## Al(Me-amd)Cl2 adsorbed on Al/Rh-terminated RhAl(110), Me-amd: N,N'-dimethylacetamidinate
detailed balance with unit sticking on r²SCAN+rVV10//rev-vdW-DF2 results
remark: the same calculation in rev-vdW-DF2 missed its lab check on binding energies
common logarithm of the desorption rate coefficient k_des in s⁻¹ at 200 °C: -0.7
common logarithm of the desorption rate coefficient k_des in s⁻¹ at 300 °C: 3.0
common logarithm of the desorption rate coefficient k_des in s⁻¹ at 400 °C: 5.5

## Y-doped polar orthorhombic Hf0.5Zr0.5O2 (Pca2₁) with Y on 12.5% of cation sites and charge-compensating vacancies on 3.12% of O sites, (111) film, -2% biaxial strain, one Hf14Zr14Y4O62 SQS
r²SCAN+rVV10 results
ρ: 7.915 g cm⁻³
effective infrared-active mode frequency: 301 cm⁻¹

## hydroxylated (-111) surface of monoclinic HfO2, bearing 2.3 terminal and 2.3 bridging OH groups per square nanometre, reaction O-Hf(NEtMe)3* → O-HfH(NEtMe)2* + MeN=CHMe (β-hydride elimination; following O-H* + Hf(NEtMe)4 → O-Hf(NEtMe)3* + HNEtMe; the grafted Hf is bonded to two O of the surface), surface supercell of 1.31 nm²
transition-state theory on HSE06-D3(BJ)//r²SCAN+rVV10 results
remark: not checked against measurements; the products lie above the transition state
log10 of the rate coefficient for crossing the barrier, in s⁻¹, at 100 °C: -13.7
log10 of the rate coefficient for crossing the barrier, in s⁻¹, at 200 °C: -8.0
log10 of the rate coefficient for crossing the barrier, in s⁻¹, at 300 °C: -4.3
log10 of the rate coefficient for crossing the barrier, in s⁻¹, at 400 °C: -1.7

## Si(100)-(2×1) with the dangling bond of every dimer atom saturated by one H, C atom (in C13H17HfO; bonded to 3 H and O) of the adsorbed product of the step Si-H* + Hf(MeCp)2Me(OMe) → Si-Hf(MeCp)2(OMe)* + CH4, adsorption density 0.85 nm⁻²
r²SCAN ΔSCF on r²SCAN+rVV10 geometries results
remark: its lab check passed, but had no case like this; the product may have lower forms
C 1s XPS peak position on a binding-energy scale zeroed at the adsorbate-free surface's vacuum level and calibrated with one measured line: 291.37 eV

## oxygen vacancy (V_O) in amorphous indium gallium zinc oxide with In:Ga:Zn = 1:2:1, site average, E_F at the conduction-band edge, referenced to ½O2
r²SCAN results
remark: a learned potential made the glass; not checked against measurements
energy required to form the defect in charge state +2: 3.74 eV
energy required to form the defect in charge state 0: 3.79 eV

## Si(001)-(2×1)-H surface, reaction SiH3(g) + H* → SiH4(g) (abstraction by a radical) at a surface Ge atom next to Si, surface supercell of 2.36 nm²
HSE06-D3(BJ)//r²SCAN+rVV10 results
remark: r2SCAN+rVV10 missed its lab check on barriers; no saddle was found
overall energy barrier including desorption (largest rise from any state to a later one): 0.33 eV

## polar orthorhombic (space group No. 29) Hf0.5Zr0.5O2 with Sn on 6.25% of cation sites and uncompensated V_O on 1.56% of the O sublattice, zero external stress, one special quasi-random Hf15Zr15Sn2O63 cell, domain-wall-free switching with interchange of the spacer and polar layers
r²SCAN+rVV10 results
remark: another path to the same state is lower
V_TS per cation: 35.66 Å³
calculated energy band gap (at the transition state): 3.18 eV

## surface reaction Al(acac)Cl(ads) → AlCl(ads) + acac(ads) on the Al/Ir termination of IrAl(110), acac: acetylacetonate
harmonic transition-state theory on r²SCAN+rVV10//rev-vdW-DF2 results
remark: the same calculation in rev-vdW-DF2 missed its lab check on barriers; DFT didn't follow the whole path
lg(k_fwd/s⁻¹) at 200 °C: -2.4
lg(k_fwd/s⁻¹) at 300 °C: 0.5
lg(k_fwd/s⁻¹) at 400 °C: 2.6
log10 of the reverse rate constant in s⁻¹ at 300 °C, per site at unit coverages: 7.4

## beta-gallium oxide, V_O-V_O, O sites with 3 Ga ligands, mean bond length 1.91 Å, and 3 Ga ligands, mean bond length 1.87 Å, net spin moment 1 μB when the charge is +1 and 0 μB when it is 0, metastable geometry at charge 0
r²SCAN + one-dimensional multiphonon theory with HSE06 coupling results
remark: one charge is never the lowest (negative U); such values missed their lab check badly, and real capture can be far faster
σ_n (direct multiphonon, 300 K, q = +1): 3.7e-14 cm²

## low-density amorphous InGaZnO4 (5.24 g/cm³), Ga atom (neighbours O at 1.84, 1.85, 1.90 and 1.91 Å; nearest metal Zn at 3.07 Å; 2.88 Å from the defect) at interstitial H (charge +1; as a hydroxyl; nearest metals In at 2.4 Å, In at 2.6 Å, Ga at 2.9 Å, Ga at 3.0 Å and Zn at 3.2 Å)
LAK ΔSCF on r²SCAN geometries results
remark: not checked against measurements; a learned potential made the glass; without the cell's charged background, about 0.2 eV higher per unit of positive charge
Ga 2p XPS binding energy shift vs. the mean over Ga atoms in the defect-free film: 0.09 eV

## a-SiO2 with a surface OH coverage of 4.1 per nm², MoCl5 adsorbed on a full inhibitor layer of HCOOH (bound by HCOOH + OH* → CHO2* + H2O; 4.1 per nm²), supercell area of 1.45 nm²
rev-vdW-DF2//r²SCAN+rVV10 results
remark: not checked against measurements; one patch of a glass that a learned potential made; the slab has a lower form
molecular adsorption energy (negative if bound): -0.81 eV

## the aqueous equilibrium [ZnF2(H2O)4] + F⁻ ⇌ [ZnF3(H2O)2]⁻ + 2 H2O
ωB97M-V/SMD//B3LYP-D4 with 12 explicit outer waters results
remark: this method missed its lab check; the method's mean absolute error on like measurements is 1.8 log units
log10 of the stability constant at 25 °C: -1.3
Δ_rG° at 25 °C: 7.3 kJ mol⁻¹

## the aqueous cleavage of the Ti-N bond of Ti(OH)3-NHTi(OH)3 (a cluster model of the oxidised surface of a nitride of Ti) by H2O2 (keeping its O-O bond), 3 further explicit waters, etchant at 1 mol/L, a path on which the metal first binds the new group
ωB97M-V/C-PCM//B3LYP-D4 results
remark: this method missed its lab check; includes the metal's uptake of water; the metal may hold too few waters; forms with a further bridge, which can be much lower, were left out
G_rel of the reactant complex (RC) at 25 °C, with the infinitely separated reactants set to zero: -13.4 kJ mol⁻¹
ΔG_TS1 relative to the sum of the isolated reactants (Ti–O bond making, T = 25 °C): -7.3 kJ mol⁻¹
G(first intermediate) − G(separated reactants) at 25 °C (intermediate with the bond intact and a new non-water group on the metal): -30.8 kJ mol⁻¹
ΔG of TS2 vs. separated reactants (H transfer, 25 °C): 25.9 kJ mol⁻¹
Gibbs free energy change at 25 °C from the separated reactants to the second intermediate, with the bond intact and a new non-water ligand on the metal center: -18.7 kJ mol⁻¹
third-intermediate free energy relative to infinitely separated reactants (non-water ligand added to the metal, bond still intact, T = 25 °C): -73.0 kJ mol⁻¹

## the gas-phase ion-pair formation e⁻ + TiF2(OH)2 → TiF(OH)2⁺ + F⁻ + e⁻
B2GP-PLYP-D3(BJ)//ωB97X-D3(BJ) results
remark: not checked against measurements
E_th (thermochemical, 0 K): 10.29 eV

## a-Al2O3 with a surface OH coverage of 7.2 per nm², reaction [C5H9O2]* + MoO2Cl2 → Cl* + [C5H9O2]MoO2Cl* at a full inhibitor layer of pivalic acid (bound by tBuCOOH + OH* → C5H9O2* + H2O; 3.6 per nm²), 10 Pa gas pressure, 1.11 nm² cell
transition-state theory on rev-vdW-DF2//r²SCAN+rVV10 results
remark: not checked against measurements; a higher saddle may lie on the way; an unconfirmed saddle; one patch of a glass that a learned potential made; the product can fall back, so it assumes a further step that takes 1 s; the slab has a lower form; with estimated vibrations
log10 of the site-normalized net reaction rate in s⁻¹ at 250 °C, with competing channels neglected: -23.1
log10 of the site-normalized net reaction rate in s⁻¹ at 400 °C, with competing channels neglected: -21.0
log10 of the site-normalized net reaction rate in s⁻¹ at 550 °C, with competing channels neglected: -19.6

## amorphous In-Ga-O with In:Ga = 3:1, O atom (bonded to 3 In and 1 Ga; 3.58 Å from the defect) at interstitial H (charge +1; as a hydroxyl; nearest metals In at 2.8 Å, Ga at 2.9 Å, In at 2.9 Å, In at 3.1 Å and In at 3.1 Å)
r²SCAN results
remark: such values missed their lab check; a learned potential made the glass; includes a lasting rearrangement of the glass
NQCC C_Q for ¹⁷O: -2.47 MHz
quadrupolar asymmetry parameter η_Q: 0.53